{"compound": "(100)-oriented GaPtSi surface", "space_group": "P4/nmm, tetragonal", "system": "slab thickness = 10.2 Å", "method": "HSE", "workfunction [eV]": 4.71}
{"compound": "NiNaO₆I", "space_group": "P312, trigonal", "method": "DD-RSH-CAM", "calculated largest spacing between adjacent energy levels near the Fermi level [eV]": 4.549, "calculated E_gap (HOMO-LUMO) [eV]": 4.549}
{"compound": "(010)-oriented Al₄AuPtBa₂ surface", "space_group": "Amm2, orthorhombic", "system": "slab thickness = 4.3 Å", "method": "PET-OMAD-S (machine-learned potential)", "surface energy σ [J/m2]": 1.02}
{"compound": "(101̄0)-oriented Ag₂K surface", "space_group": "P6₃/mmc, hexagonal", "system": "slab thickness = 14.9 Å", "method": "HSE", "remark": "doubtful", "workfunction [eV]": 2.30}
{"compound": "InP (indium phosphide)", "system": "V_In× defect, 32-atom supercell, In-rich conditions", "method": "r2SCAN+D3(BJ)", "remark": "doubtful: it includes the strain energy of another functional's geometry", "formation energy E_f [eV]": 4.99}
{"compound": "(112̄0)-oriented PtIrTe₆ surface", "space_group": "R3̄, rhombohedral", "system": "slab thickness = 13.1 Å", "method": "HSE", "calculated bandgap energy [eV]": 0.00}
{"compound": "Mo₂AsS₂", "space_group": "P1̄, triclinic", "system": "V_As× defect, 30-atom simulation cell", "method": "r²SCAN", "density of states within about 0.4 eV of the Fermi energy [states/eV per atom]": 0.327}
{"compound": "hP16-WB3", "space_group": "P63/mmc", "method": "AM05", "density of states within about 0.4 eV of the Fermi energy [states/eV per atom]": 0.090}
{"compound": "(001)-oriented CoMo₅Nb₆ surface", "space_group": "Immm, orthorhombic", "system": "slab thickness = 20.2 Å", "method": "GGA-PBEsol", "density of states within about 0.2 eV of the Fermi energy [states/eV per atom]": 0.814}
{"compound": "(112̄0)-oriented BeNaP surface", "space_group": "P6₃/mmc, hexagonal", "system": "slab thickness = 3.7 Å", "method": "GGA-PBEsol", "CBM depth below vacuum [eV]": 2.25}
{"compound": "(001)-oriented Ga₂Ni₄La₂Ca surface", "space_group": "C2/m, monoclinic", "system": "slab thickness = 8.0 Å", "method": "MS-B86bl", "remark": "doubtful: it includes the strain energy of another functional's geometry", "surface energy σ [J/m2]": 1.01}
{"compound": "MoWSnSeS₅", "space_group": "Cm, monoclinic", "method": "r2SCAN+D3(BJ)", "mean interatomic distance between sulfur and its 2 nearest neighbouring atoms [Å]": 2.442, "mean interatomic distance between selenium and its 2 nearest neighbouring atoms [Å]": 2.631}
{"compound": "Mg4Pt2PdAu", "space_group": "R-3m", "method": "HSE", "density of states within about 0.4 eV of the Fermi energy [states/eV per atom]": 0.271}
{"compound": "MoZr₂N₃", "space_group": "C2/m, monoclinic", "method": "MACE-MPA-0 (machine-learned potential)", "formation enthalpy [eV atom⁻¹]": -1.19}
{"compound": "AuV₄SiC₂", "space_group": "P6̄m2, hexagonal", "method": "rMS-RPBEl", "density of states within about 0.2 eV of the Fermi energy [states/eV per atom]": 0.655}
{"compound": "Fe3Co5", "space_group": "P3m1", "system": "(11-20) surface, 3.7 Å film", "method": "HSE", "workfunction [eV]": 3.93}
{"compound": "ReW₂S₄Se₂", "space_group": "Cm, monoclinic", "method": "SG4", "remark": "doubtful: it includes the strain energy of another functional's geometry", "formation enthalpy [eV atom⁻¹]": -0.60}
{"compound": "PtTe", "space_group": "R3̄m, rhombohedral", "system": "Sn_Pt defect, 25% Sn doping", "method": "r²SCAN", "density of states within about 0.4 eV of the Fermi energy [states/eV per atom]": 0.540}
{"compound": "MnCo2Al", "space_group": "Fm-3m", "system": "Mg substituting for Mn, 1 in 8", "method": "r²SCAN", "unit cell dimension a [Å]": 5.679, "avg. dopant–NN distance (8 neighbors) [Å]": 2.509, "volumetric strain based on volume per atom [%]": 0.925}
{"compound": "(0001)-oriented RhIr₃ surface", "space_group": "P6₃/mmc, hexagonal", "system": "slab thickness = 11.0 Å", "method": "r²SCAN", "mean nearest-neighbour distance [Å]": 2.692, "slab thickness between the outermost nuclei [Å]": 8.837, "shortest interatomic distance d_min [Å]": 2.687}
{"compound": "PdTiP", "system": "(001)-cut slab, ≈11-Å-thick layer, indices in the ordered crystal's lattice basis", "method": "optB86b-vdW", "density of states within about 0.2 eV of the Fermi energy [states/eV per atom]": 0.936}
{"compound": "M-yttrium tantalate", "space_group": "C2/c, monoclinic", "system": "Ga_Ta defect, substituted fraction x = 1/4", "method": "MS1", "total spin moment per cell [μB]": 2, "maximum local spin moment [μB]": 0.628}
{"compound": "Rh3Sn", "space_group": "Pm-3m", "method": "optB88-vdW", "density of states within about 0.4 eV of the Fermi energy [states/eV per atom]": 1.087}
{"compound": "delta-MoN", "space_group": "P63mc", "system": "Ag substituting for Mo (site 1 of 2), 1 in 16", "method": "LDA", "density of states within about 0.4 eV of the Fermi energy [states/eV per atom]": 0.418}